Simulation summary

[HSE06-D3(BJ)//r²SCAN+rVV10] α-cristobalite SiO2(101) surface with 4.9 single silanol groups/nm², reaction Ta-O-H* + TiCl4 → Ta-O-TiCl3* + HCl (next cycle's ligand exchange; following O-H* + TaCl5 → O-TaCl4* + HCl and then O-TaCl4* + H2O → O-TaCl3(OH)* + HCl and then O-TaCl3(OH)* + H2O → O-TaCl2(OH)2* + HCl and then O-TaCl2(OH)2* + H2O → O-TaCl(OH)3* + HCl and then O-TaCl(OH)3* + H2O → O-Ta(OH)4* + HCl; the grafted Ta is bonded to one O and one OH of the surface), simulation box cross-sectional area: 1.63 nm2 (remark: r2SCAN+rVV10 missed its lab check on barriers): forward barrier from the adsorbed state = 1.01 eV, energy of the activated complex with the isolated reactants taken as zero = -0.49 eV, reverse barrier height measured from the adsorbed product state = 0.31 eV
[HSE06-D3(BJ)//r²SCAN+rVV10] (0001) surface of β-Si3N4 covered with NH2 (6.0 nm⁻²) and NH (6.0 nm⁻²), reaction N-H* + Cu(hfac)(vtms) → N-Cu(vtms)* + Hhfac (first ligand exchange; vtms = vinyltrimethylsilane), simulation box cross-sectional area: 1.50 nm2 (remark: r2SCAN+rVV10 missed its lab check on barriers; the saddle may be that of another motion): forward barrier from the adsorbed state = 2.02 eV, energy of the activated complex with the isolated reactants taken as zero = 0.64 eV, reverse barrier height measured from the adsorbed product state = 0.09 eV, overall energy barrier including desorption (largest rise from any state to a subsequent one) = 2.49 eV